First-principles data

Q: What does PBE give for Li3PSe2S2 [Fmm2]?
A: The directionally averaged hole effective mass (harmonic mean) is 1.234 m_0 and the alloy formation enthalpy from the I-42m parent compounds Li3PS4 and Li3PSe4 is 5.215 meV/atom.

Q: What does r²SCAN give for MgZnGe2O6 [R3]?
A: The directionally averaged hole effective mass (harmonic mean) is 2.277 m_0.

Task: estimate the r2SCAN+D3(BJ)-ATM result for Hf3Zr2S9Se [Cm].
Answer: directionally averaged hole effective mass (harmonic mean) 0.746 m_0

Q: What does r²SCAN give for Cs3Rb3Cl3IBr2 [Cmm2] (remark: doubtful)?
A: The directionally averaged hole effective mass (harmonic mean) is 1.470 m_0.

Q: What does r²SCAN give for ordered Sn0.5Si0.5O2 [P321]?
A: The directionally averaged hole effective mass (harmonic mean) is 1.547 m_0.

Task: estimate the PBE+D3(BJ) result for ordered GaTe0.25Se0.75 [Cm].
Answer: directionally averaged hole effective mass (harmonic mean) 0.182 m_0

Q: What does r2SCAN+D3(BJ) give for HfZrSSe3 [C2/m]?
A: The directionally averaged hole effective mass (harmonic mean) is 0.282 m_0.

Q: What does optB88-vdW give for a sheet of WMoSe4 [Pmma] (1 layer)?
A: The directionally averaged hole effective mass (harmonic mean) is 0.556 m_0.